Simulation summary

- the 180° domain wall on (110) in polar orthorhombic (Pca21) Hf0.5Zr0.5O2, with the tetragonal pattern reversed and the polar layers in register, cations ordered in planes that alternate along b: r2SCAN+rVV10 (remark: not checked against measurements) domain wall energy density 162.7 mJ/m², energy barrier for rigid translation of the entire wall by one step, O crossing the cation plane 52.0 mJ/m², field that removes the barrier for the whole wall to move at 0 K (with oxygen crossing the cation plane) 4.5 MV/cm, polarization step across the DW, with oxygen crossing the cation plane 134.1 μC/cm², expansion perpendicular to the domain wall -7 pm
- w-Zn$_{0.833}$Ca$_{0.167}$O with a 180° domain wall on (10$\bar{1}$0), the zigzag inversion boundary IDB*, one random arrangement of 216 sites: r2SCAN+rVV10 (remark: not checked against measurements) domain wall energy density 146 mJ/m²
- w-ZnS with a 180° domain wall on (31$\bar{4}$0), an IDB* with a kink every 3½ cells, whose step moves those kinks, at +2% biaxial strain across the polar axis: HSE06 on r2SCAN+rVV10 geometries (remark: not checked against measurements) domain wall energy density 129.1 mJ/m², domain-wall migration barrier per unit area 54.5 mJ/m²
- w-ZnO with a 180° domain wall on (31$\bar{4}$0), an IDB* with a kink every 3½ cells, whose step moves those kinks, at -4% biaxial strain across the polar axis: r2SCAN+rVV10 (remark: not checked against measurements) domain wall energy density 264.1 mJ/m², domain-wall migration barrier per unit area 111.4 mJ/m², electric field at which the barrier to whole-wall motion vanishes at 0 K 26 MV/cm, ΔP (across the wall) 207.7 μC/cm²
- 180-degree domain wall lying in (010) in ferroelectric Pca21 Hf$_{0.375}$Zr$_{0.625}$O$_2$, with the tetragonal pattern kept and the polar layers in register, one random arrangement of 216 sites: r2SCAN on r2SCAN+rVV10 geometries (remark: not checked against measurements) domain wall energy density 328 mJ/m², mean barrier for the wall to move one step, held flat (with oxygen staying in its cation tetrahedron) 35 mJ/m²
- 180-degree domain wall lying in (010) in ferroelectric Pca21 HfO$_2$, with the tetragonal pattern reversed and the polar layers in register, which is locally Pbca: r2SCAN+rVV10 (remark: not checked against measurements) domain wall energy density -38.5 mJ/m², areal energy barrier for the whole domain wall to move by one step, oxygen not leaving its cation tetrahedron 607.5 mJ/m², critical field for rigid domain-wall motion at 0 K with oxygen remaining in its cation tetrahedron 37 MV/cm, polarization step across the wall, oxygen staying in its cation tetrahedron 108.0 μC/cm², expansion perpendicular to the domain wall -3 pm
- 180-degree domain wall lying in (010) in ferroelectric Pca21 ZrO$_2$, with the tetragonal pattern kept and the polar layers shifted by half a cell, strained across the polar axis by +1.5% along a and 0% along b: HSE06 on r2SCAN+rVV10 geometries (remark: not checked against measurements) domain wall energy density 222.7 mJ/m², areal energy barrier for the whole domain wall to move by one step, oxygen not leaving its cation tetrahedron 45.0 mJ/m²
- w-GaN with a 180° domain wall on (10$\bar{1}$0), the zigzag inversion boundary IDB*, at +2% biaxial strain across the polar axis: DFT-r2SCAN (remark: not checked against measurements) domain wall energy density 286.5 mJ/m², domain-wall migration barrier per unit area 475.6 mJ/m², ΔP (across the wall) 252.7 μC/cm²
- w-Al$_{0.833}$Y$_{0.083}$B$_{0.083}$N with a 180° domain wall on (10$\bar{1}$0), the zigzag inversion boundary IDB*, one random arrangement of 216 sites: r2SCAN+rVV10 (remark: not checked against measurements; the walls aren't all flat) domain wall energy density 230 mJ/m², average domain wall migration barrier per unit area for a one-step advance of a flat wall 544 mJ/m²
- w-BeO with a 180° domain wall on (31$\bar{4}$0), an IDB* with a kink every 3½ cells, whose step moves those kinks, at -2% biaxial strain across the polar axis: DFT-r2SCAN (remark: not checked against measurements) domain wall energy density 258.3 mJ/m², domain-wall migration barrier per unit area 160.2 mJ/m², ΔP (across the wall) 260.1 μC/cm²
- w-Al$_{0.750}$Yb$_{0.250}$N with a 180° domain wall on (11$\bar{2}$0), the armchair inversion boundary, one random arrangement of 240 sites: PBEsol on r2SCAN+rVV10 geometries (remark: not checked against measurements) domain wall energy density 242 mJ/m², average domain wall migration barrier per unit area for a one-step advance of a flat wall 174 mJ/m²
- w-Al$_{0.954}$B$_{0.046}$N with a 180° domain wall on (21$\bar{3}$0), an IDB* with a kink every 2½ cells, whose step moves those kinks, one random arrangement of 216 sites: HSE06 on r2SCAN+rVV10 geometries (remark: not checked against measurements) domain wall energy density 248 mJ/m²